Simulation summary

formula & space group & system & functional & remark & net spin magnetic moment per cell [μ_B] & largest on-site spin moment [μ_B] \\
\hline
ZrSn4S10 & - & Cl substituting for S (site 2 of 5) in a sheet, 1 in 20 & TM & doubtful & 0.333 & 0.042 \\
Ca$_{2}$F$_{2}$Te & I4/mmm, #139 & La on the Ca site ($\mathrm{La_{Ca}}$), substitution level 1/10 & vdW-DF-cx & - & 1 & 0.265 \\
Si2CN4 & Pc & Ge substituting for N (3-fold site), 1 in 16 & mBJ & - & 1 & 0.474 \\
hexagonal perovskite Ba$_{5}$Nb$_{4}$O$_{15}$ & - & Ca on the Nb site ($\mathrm{Ca_{Nb}}$) (3-fold site), substitution level 1/4 & r²SCAN & - & 3 & 0.957 \\